When the (0001) surface of In2TeSe (space group P-6m2) is calculated with r2SCAN+rVV10, the surface energy per unit area is 0.13 J/m².